1. Ag7Ga (Fm-3m): r²SCAN ⟨V_Bader⟩(Ag) 17.2 Å3, ⟨V_Bader⟩(Ga) 15.8 Å3
2. ZnGa6Al (Amm2): r²SCAN Zn-site Vzz 2.17 ×10²¹ V/m², EFG asymmetry parameter η at the Zn site 0.13, abs(CQ) for Zn 6.40 MHz, frequency of the uppermost Zn NQR line 1.91 MHz, Al-site Vzz 0.88 ×10²¹ V/m², EFG asymmetry parameter η at the Al site 0.57
3. SrRuSn3 (I4mm): r²SCAN density of states at the Fermi level 0.76 per eV per atom
4. Hf4NiZn (P4/mcc): r²SCAN Hf 5d PDOS at EF (states/eV/Hf atom) 1.41, Ni 3d PDOS at EF (states/eV/Ni atom) 0.34, Zn 3d PDOS at EF (states/eV/Zn atom) 0.023
5. La2Ir2Si2C (C2/m): r²SCAN unscreened Drude ħω_p 3.00 eV, lowest principal unscreened plasma frequency 2.14 eV, lowest-energy plasmon 15.17 eV, solar absorptance at zero transmittance 52 %, visible transmittance T_vis at a film thickness of 10 nm 28 %, energy width ΔE of the hyperbolic window 0.00 eV
6. Sc4AuC2S (P-6m2): r²SCAN net spin moment with SOC 0.52 μB per formula unit
7. La2BC2 (C2/m): r²SCAN (remark: elastically unstable) stiffness coefficient c46 -4.1 GPa
8. Na2Cr2US6 (C2/m): r2SCAN shifted to the HSE06 gap refractive index n (λ → ∞) 2.45, ε_inf 5.99, real refractive index (589 nm) 2.67, zero-frequency electronic birefringence Δn(0) 0.359, Δn at 589 nm 0.654, direct-transition absorption onset at α = 1 × 10⁴ cm⁻¹ 1.85 eV
9. C21H17N (P-1): r2SCAN+SOC valence-band spin splitting Δv 0.00 meV, valence-band spin-splitting strength αv 0.00 eV Å, energy separation of the spin-split conduction bands 0.00 meV, spin-splitting coefficient αCB 0.00 eV Å
10. Sr2Cu5Ge3 (Ibam): r²SCAN unscreened Drude ħω_p 3.31 eV, lowest principal unscreened plasma frequency 3.10 eV, lowest-energy plasmon 13.15 eV, Q_LSP (−ε′/ε″) at 633 nm 0.60, solar absorptance at zero transmittance 37 %, visible transmittance T_vis at a film thickness of 10 nm 38 %
11. La2IrTe (R3m): r2SCAN+rVV10 total DOS at the Fermi energy calculated with SOC 0.81 per eV per atom
12. Ca2Ni3RhSi4 (P-4m2): r²SCAN distance between the nearest nickel and silicon atoms 2.33 Å, distance between the nearest rhodium and silicon atoms 2.37 Å, distance between the nearest calcium and nickel atoms 3.00 Å
13. K3Zn2PdF9 (P-3m1): r2SCAN shifted to the HSE06 gap direct-transition absorption onset at α = 1 × 10⁴ cm⁻¹ 3.86 eV, theoretical optical absorption onset relative to Eg 0.16 eV, direct-transition absorption onset at α = 10 × 10⁴ cm⁻¹ 4.12 eV, absorption coefficient at 589 nm from direct transitions 0.00 per μm, ideal solar cell efficiency for a 0.5 μm thick absorber with direct absorption only 0.1 %
14. C13H8Cu2N3O4 (Cc): r2SCAN+rVV10 valence-band separation Ev1 − Ev2 within the VBM spin channel 0.00 eV
15. C12H8FeN4S2 (C2/c): r2SCAN+rVV10 Fe-site Vzz 6.03 ×10²¹ V/m², EFG asymmetry parameter η at the Fe site 0.19, S-site Vzz 21.6 ×10²¹ V/m², EFG asymmetry parameter η at the S site 0.45, abs(CQ) for S 36.3 MHz, frequency of the uppermost S NQR line 18.7 MHz
16. AgZnTe2 (I-42d): r2SCAN+rVV10 (remark: metallic, and in good metals electrons carry most of the heat) ratio of bulk to shear moduli (K/G) 10.4, longitudinal wave velocity 3.05 km/s, S-wave velocity VS 0.89 km/s, average speed of sound 1.01 km/s, Debye temperature θD 98 K, amorphous limit of the lattice thermal conductivity 0.28 W/mK
17. LaB2C (R-3m): r²SCAN CIE 1976 lightness 69, CIELAB a* (+ red, − green) 0.00, b* (CIELAB color) 4, C* value in CIELAB color space 4
18. LuMn2Ge2 (I4/mmm): r²SCAN mean net atomic charge of Lu from Bader analysis 1.64 e, mean net atomic charge of Mn from Bader analysis 0.36 e, mean net atomic charge of Ge from Bader analysis -1.19 e
19. FrGeF5 (Imma): r2SCAN+SOC valence-band spin splitting Δv 0.00 meV, valence-band spin-splitting strength αv 0.00 eV Å, energy separation of the spin-split conduction bands 0.00 meV, spin-splitting coefficient αCB 0.00 eV Å
20. NaTlN (C2/m): r²SCAN Na-site Vzz -0.43 ×10²¹ V/m², EFG asymmetry parameter η at the Na site 0.14, abs(CQ) for Na 1.07 MHz, frequency of the uppermost Na NQR line 0.536 MHz, Tl-site Vzz -16.7 ×10²¹ V/m², EFG asymmetry parameter η at the Tl site 0.05
21. Cs2MgGeS4 (Fddd): HSE theoretical Eg (direct) 3.91 eV, theoretical band gap with SOC 3.91 eV
22. Tm2Mn2O7 (Fd-3m): r2SCAN+U electron effective mass for density of states calculations 1.0 m_0, conduction band effective density of states Nc at 300 K 2.6e+19 cm⁻³, separation between the lowest conduction band and the next one of the same spin 0.00 eV, absolute energy difference between the majority- and minority-spin conduction band edges 1.22 eV, mh* 1.6 m_0, density-of-states mass md* for holes 4.1 m_0
23. CoPtTaO6 (P42nm): r2SCAN+U effective mass of holes in the a–b plane 3.5 m_0, c-axis hole effective mass 10 m_0
24. CaHg2CdF8 (I-4m2): r²SCAN electron effective mass for density of states calculations 0.45 m_0, conduction band effective density of states Nc at 300 K 7.7e+18 cm⁻³, splitting between the lowest and second-lowest conduction bands 2.98 eV, mh* 4.3 m_0, density-of-states mass md* for holes 4.3 m_0, hole effective density of states (Nv) at 300 K 2.2e+20 cm⁻³
25. CaNp4O12 (C2/m): r²SCAN magnetization M 0.0 μB per atom
26. Fr2Cd2Te2S (C2/m): r2SCAN+rVV10 distance between the nearest cadmium and sulfur atoms 2.48 Å, distance between the nearest cadmium and tellurium atoms 2.87 Å, distance between the nearest francium and sulfur atoms 3.48 Å
27. Rb3NaAu2As2 (Pm): r2SCAN+rVV10 hole effective mass along the b axis 2.1 m_0, hole effective mass at 9° from [101] 2.2 m_0, hole effective mass at 11° from [10−1] 5.6 m_0
28. Na3Mn2PaTe6 (C2/m): r2SCAN+rVV10 3d orbital population per Mn atom (occupied states) 5.4, centroid of the occupied Mn 3d PDOS (E_VBM = 0) -3.13 eV, 6d orbital population per Pa atom (occupied states) 2.8, 5f orbital population per Pa atom (occupied states) 1.7, centroid of the occupied Pa 5f PDOS (E_VBM = 0) -1.11 eV, 5s orbital population per Te atom (occupied states) 1.8
29. TiNbRhIr (I-4m2): r²SCAN ħω_p 5.32 eV, Fermi velocity vF (rms) 4.25 ×10⁵ m/s, interconnect figure of merit ρλ 8.00 ×10⁻¹⁶ Ω m², lowest Drude plasma frequency 4.97 eV, maximum plasma frequency 5.49 eV, ρλ along the most favorable axis 7.54 ×10⁻¹⁶ Ω m²
30. Fe3Ga2 (R-3m): r²SCAN d(log moment)/d(log volume) 0.83, bulk modulus B 118 GPa
31. TmMoO4Br (P-1): r2SCAN shifted to the HSE06 gap refractive index n (λ → ∞) 2.03, ε_inf 4.12, real refractive index (589 nm) 2.09, zero-frequency electronic birefringence Δn(0) 0.114, Δn at 589 nm 0.126, V-number 23
32. Ag2MgTeS4 (Imma): r²SCAN formation energy from the elements -0.4 eV atom⁻¹